We ran DFT-PBEsol on tetragonal LaRhAs (I4_1md, #109) ((001)-plane biaxial strain: -1.5%) and found that its lowest zone-center optical phonon frequency (negative if imaginary) is 69.72 cm⁻¹. When Ag2TeS (Cmc21) is calculated with PET-OMAD-S (machine-learned potential), the formation energy is 0.01 eV per atom.